formula, symmetry, system, method, remark, energy of substitution [eV]
hP12-tungsten diboride, -, "substitutional cobalt on the tungsten site (Co(W)), 1 in 16", optB86b-vdW, doubtful: it includes the strain energy of another functional's geometry, 1.04
orthorhombic Ca₂AgCu₃Sn₄, No. 21, "substitutional yttrium on the calcium site (Y(Ca)), 1 in 6", PBEsol, -, -0.29
orthorhombic Sr₂Zn₅Sn₃, No. 35, "substitutional calcium on the strontium site (Ca(Sr)) (next to 4 Sn and 12 Zn), 1 in 6", BEEF-vdW, doubtful: it includes the strain energy of another functional's geometry, 0.32
MoPd9Ag2, P4/mmm, "Cd substituting for Ag, 1 in 4", r²SCAN+SOC, -, -1.03
orthorhombic Y₂ScNiCu₂Al₃, No. 38, "substitutional cadmium on the copper site (Cd(Cu)), 1 in 8", PET-OMAD-S (machine-learned potential), -, 0.27
rhombohedral HfNbTi₃C₅, No. 160, "substitutional tantalum on the titanium site (Ta(Ti)) (site 3 of 3), 1 in 12", r²SCAN, -, 0.28
monoclinic Ru₂As₃P, No. 6, "substitutional lead on the phosphorus site (Pb(P)), 1 in 4", r²SCAN+SOC, doubtful: it includes the strain energy of another functional's geometry, 2.45
Ta3Sn, Pm-3n, "Cd substituting for Sn, 1 in 8", HSE06, -, 1.83
nevskite (BiSe), P-3m1, "Nb substituting for Bi (site 1 of 3), 1 in 18", r²SCAN+D3(BJ), -, -0.08
trigonal HfCo₆Ge₄Si₂, No. 149, "substitutional gallium on the germanium site (Ga(Ge)) (site 1 of 3), 1 in 12", OFR2, doubtful: it includes the strain energy of another functional's geometry, -0.18
hexagonal Pt₂Te, No. 194, "substitutional phosphorus on the tellurium site (P(Te)), 1 in 8", r²SCAN+SOC, -, -0.22
1T-TiS2, P-3m1, "Ge substituting for Ti, 1 in 9", r²SCAN+D3(BJ), -, 4.24
SrIrZn2, R3m, "La substituting for Sr, 1 in 8", PET-OMat-S (machine-learned potential), -, -0.56
rhombohedral Cd₆HgS₄Se₃, No. 160, "substitutional indium on the cadmium site (In(Cd)) (site 4 of 6), 1 in 18", PBEsol, -, 0.61
orthorhombic Ru₃CuAl₄, No. 47, "substitutional zinc on the aluminum site (Zn(Al)) (next to 6 Al and 8 Ru), 1 in 16", r²SCAN, -, 1.71
Nb4O5, P42/nmc, "Lu substituting for Nb, 1 in 16", HSE06, -, -1.25